Simulation summary

[rev-vdW-DF2] ordered W₀.₅Mo₀.₅Se₀.₂₅Te₁.₇₅ [#156], under biaxial strain of -1% in the (0001) plane: a = 3.469 Å, lattice parameter c = 28.07 Å, D_calc = 8.695 g/cm³, mean nearest-neighbor separation = 2.698 Å, distance from molybdenum to the closest atom in its first coordination shell = 2.719 Å, maximum distance from Mo to its first-shell neighbors = 2.721 Å
[PBE] FePtPdNi [#47]: a = 3.682 Å, b lattice parameter = 3.847 Å, lattice parameter c = 3.866 Å, D_calc = 12.62 g/cm³, mean nearest-neighbor separation = 2.663 Å, distance from palladium to the closest atom in its first coordination shell = 2.663 Å